Computed values

[GGA-PBEsol] CaScTiPt2 (I-4m2), (100) surface, 13.1 Å film: density of states within about 0.2 eV of the Fermi energy = 1.018 states/eV per atom
[optB86b-vdW] CHf2N2Nb (I4mm, #107), (110) face, film thickness 11.2 Å: E_vac − E_F = 3.09 eV
[HSE06 hybrid DFT] B2GaIr5Mg2 (P4/mbm, #127): density of states within about 0.4 eV of the Fermi energy = 0.198 states/eV per atom
[r2SCAN+rVV10] V2Ni3 (Cmcm), (110) surface, 8.3 Å film: total magnetic moment per atom = 0.32 Bohr magnetons per atom
[PET-OMAD-S (machine-learned potential)] TiRh2Al3 (P4/mmm): elastic stiffness coefficient c44 = 108.5 GPa, polycrystalline Poisson's ratio ν (Hill average) = 0.262, longitudinal acoustic velocity (polycrystalline average) = 6.357 km s⁻¹, aggregate shear-wave velocity V_S = 3.612 km s⁻¹, Debye characteristic temperature from elastic data = 495.1 K
[TM] Ru5W (P-62m, #189), (10-10) face, film thickness 8.2 Å: E_vac − E_F = 4.48 eV
[HSE06 hybrid DFT] La2O (P4/mmm, #123), substitutional N impurity at the O site (N_O), 1 out of 8: density of states within about 0.4 eV of the Fermi energy = 0.717 states/eV per atom
[SOGGA] InMgPdZr (F-43m, #216): R(589 nm) = 46.43 %, refractive index n (λ = 589 nm) = 2.786, imaginary part of the refractive index at 589 nm = 2.543, refractive index n (λ = 193 nm) = 1.242, imaginary part of the refractive index at 193 nm = 2.324
[HSE06 hybrid DFT] HfKO3 (C2/c, #15), (001) face, film thickness 8.3 Å: calculated minimum direct energy gap = 4.536 eV
[optB88-vdW] Hf4Ni3P8 (P-4m2, #115): density of states within about 0.4 eV of the Fermi energy = 0.409 states/eV per atom
[r2SCAN+rVV10] Cl4GeMn (C2/m, #12): average volume per atom = 23.9 Å3/atom
[GGA-PBEsol] GeScTb (I4/mmm, #139) (remark: doubtful): density of states within about 0.2 eV of the Fermi energy = 3.344 states/eV per atom
[r2SCAN+SOC] IrSb2Zr6 (P31m, #157), neutral native Zr interstitial (Zr_i), 27-atom cell, μ_i = μ_i(pure element) (remark: doubtful: it includes the strain energy of another functional's geometry): E_form = 5.02 eV
[HISS] Sb5Sr8Te (I-4, #82), substitutional Ba impurity at the Sr site (Ba_Sr) (site 1 of 2), 1 out of 16: density of states within about 0.4 eV of the Fermi energy = 0.498 states/eV per atom
[HSE06 hybrid DFT] MoNb14Ta (P4/mmm, #123), neutral Mo-on-Nb antisite defect (Mo_Nb) (site 4 of 5), supercell of 32 atoms: density of states within about 0.4 eV of the Fermi energy = 1.085 states/eV per atom
[rVV10] Ga6SSe5 (P3m1, #156), neutral Se vacancy (V_Se) (site 2 of 5), 36-atom cell, μ_i = μ_i(pure element): E_form = 2.60 eV
[r2SCAN meta-GGA] Cd2SSe3Zn2 (Amm2, #38), substitutional Hg impurity at the Cd site (Hg_Cd), 1 out of 8: substitutional energy = 1.07 eV
[DD-RSH-CAM] alpha-AlF3: calculated maximum bandgap in the neighbourhood of the Fermi energy = 15.30 eV, calculated E_LUMO − E_HOMO = 15.30 eV [observed: band gap 11.0 eV (approximate value)]
[optPBE-vdW] tetragonal spinel O4V2Zn, substitutional Bi impurity at the vanadium site (Bi_V), 1 out of 8: density of states within about 0.4 eV of the Fermi energy = 0.530 states/eV per atom, DOS spin polarization near E_F = -6.08 %, net magnetic moment of the simulation cell (spin only) = 1.085 Bohr magnetons, largest atomic spin magnetic moment = 1.751 Bohr magnetons
[r2SCAN meta-GGA] ZrNiAuAl (P-3m1): density of states within about 0.2 eV of the Fermi energy = 0.461 states/eV per atom
[PET-OMat-S (machine-learned potential)] Ga2InN4Sc (C2/m, #12), neutral Ga-on-Sc antisite defect (Ga_Sc), 32-atom cell, μ_i = μ_i(pure element): E_form = 3.75 eV
[DFT-LDA] ZrNbMn2 (P4/mmm), (110) surface, 6.5 Å film: E_vac − E_F = 3.98 eV
[r2SCAN+SOC] Mg4CuGa (C2/c), (001) surface, 7.2 Å film: density of states within about 0.2 eV of the Fermi energy = 0.395 states/eV per atom
[GGA-PBEsol] Mg4NiRh (P4/mmm, #123), neutral Mg-on-Rh antisite defect (Mg_Rh), 24-atom cell, μ_i = μ_i(pure element): E_form = 1.29 eV